First-principles data

compound	symmetry	system	theory	remark	defect formation energy [eV]
SrCu2GeS4	#154	neutral S-site vacancy (site 2 of 2), 24-atom cell, from the pure elements	DFT (r2SCAN)	-	2.3
LiNb3O8	#1	neutral Nb-site vacancy (site 3 of 3), 36-atom cell, from the pure elements	DFT (LDA)	doubtful: it includes the strain energy of another functional's geometry	14.2
Nb5B2As	#69	neutral antisite B on the As sublattice, 32-atom cell, from the pure elements	r2SCAN+D3(BJ)	-	1.6
Sc4In2AlN7	#44	neutral N-site vacancy (site 1 of 7), 28-atom cell, from the pure elements	MACE-MPA-0 (machine-learned potential)	-	2.6
Ti2CoNi2Si10	#166	neutral Si-site vacancy (next to 3 Ni, 6 Si and 1 Ti), 45-atom cell, from the pure elements	DFT (LDA)	doubtful: it includes the strain energy of another functional's geometry	2.0
CeNiGa	#189	neutral Ga-site vacancy, 27-atom cell, from the pure elements	DFT (r2SCAN)	-	2.5
NaAcFeH6	#156	neutral Na-site vacancy, 54-atom cell, from the pure elements	DFT-PBEsol	-	1.4
BaFeO6I	#149	neutral Ba self-interstitial, 27-atom cell, from the pure elements	rMS-RPBEl	not the ground state; doubtful: it includes the strain energy of another functional's geometry	-3.2
RhPdO2 delafossite	-	neutral O-site vacancy, 28-atom cell, from the pure elements	DFT-PBEsol	-	2.6
Au6Cu	#123	neutral Au-site vacancy (12-fold site), 28-atom cell, Cu-rich	vdW-DF3-opt1	doubtful: it includes the strain energy of another functional's geometry	0.8
Pd3NiS4	#84	neutral Pd-site vacancy (site 1 of 2), 32-atom cell, from the pure elements	DFT (r2SCAN)	-	2.6
TaWCr4	#216	neutral Cr-site vacancy, 24-atom cell, from the pure elements	hybrid DFT (HSE06)	doubtful: it includes the strain energy of another functional's geometry	1.4
ordered ScHf0.75Zr0.25N2	#166	neutral antisite Zr on the Hf sublattice, 32-atom cell, from the pure elements	DFT-PBEsol	-	0.0
CuMn2InSe4	#121	neutral interstitial O, 32-atom cell, from the pure elements	hybrid DFT (HSE06)	doubtful: it includes the strain energy of another functional's geometry	1.7
BaY2O4	#227	neutral Ba-site vacancy, 28-atom cell, from the pure elements	hybrid DFT (HSE06)	doubtful: it includes the strain energy of another functional's geometry	9.0
Sn2GeSi9	#156	neutral Sn-site vacancy (next to 3 Ge and 1 Si), 48-atom cell, from the pure elements	LAK	doubtful: it includes the strain energy of another functional's geometry	1.4
CaY2AlO	#123	neutral O-site vacancy, 30-atom cell, from the pure elements	hybrid DFT (HSE06)	doubtful: it includes the strain energy of another functional's geometry	6.9
ordered Ge1.5Si1.5N4	#9	neutral Si-site vacancy (site 1 of 3), 28-atom cell, from the pure elements	DFT (r2SCAN)	-	11.9
ordered TiPtCuIn0.5Al0.5	#115	neutral antisite Ti on the Al sublattice, 32-atom cell, from the pure elements	DFT-PBEsol	-	1.0
ordered Sc7Hf0.5Ti0.5	#38	neutral Ti self-interstitial, 32-atom cell, from the pure elements	DFT-PBEsol	-	1.1
Rb2CdSn	#63	neutral Sn-site vacancy, 32-atom cell, from the pure elements	DFT-PBEsol	doubtful	1.6
Sc4AuSeS2	P2/m	neutral Sc vacancy (next to 1 Au, 3 S and 2 Se), 32-atom cell, from the pure elements	hybrid DFT (HSE06)	doubtful: it includes the strain energy of another functional's geometry	1.3
ordered YSc0.75In0.25N2	#160	neutral interstitial Cu, 48-atom cell, from the pure elements	hybrid DFT (HSE06)	doubtful: it includes the strain energy of another functional's geometry	4.2
Au8Cu4Bi	C2/m	neutral Au vacancy (site 1 of 4), 26-atom cell, from the pure elements	SG4	doubtful: it includes the strain energy of another functional's geometry	1.0
AuInO2	#166	neutral antisite In on the Au sublattice, 28-atom cell, from the pure elements	DFT-PBEsol	-	-1.3
Mg3Cd3Se4Te2	#1	neutral Mg-site vacancy (site 1 of 3), 24-atom cell, from the pure elements	hybrid DFT (HSE06)	doubtful: it includes the strain energy of another functional's geometry	5.2
LaCrP2O8	#147	neutral O-site vacancy (3-fold site), 36-atom cell, from the pure elements	hybrid DFT (HSE06)	doubtful: it includes the strain energy of another functional's geometry	4.5
TaVSi2As2	P4mm	neutral Si vacancy, 24-atom cell, from the pure elements	MS-PBEl	doubtful: it includes the strain energy of another functional's geometry	2.0
Mg6Ga5N	#167	neutral Ga-site vacancy (10-fold site), 24-atom cell, from the pure elements	DFT-PBEsol	-	0.6
Ag3Zn3Al	P63/m	neutral Al-on-Zn antisite, 28-atom cell, from the pure elements	DFT-PBEsol	doubtful	0.1
LuH2Br	-	neutral Lu-site vacancy in a sheet, 32-atom cell, from the pure elements	DFT-PBEsol	-	6.2
ordered GaP0.25As0.75	#6	neutral As self-interstitial, 32-atom cell, from the pure elements	DFT (r2SCAN)	doubtful: it includes the strain energy of another functional's geometry	4.6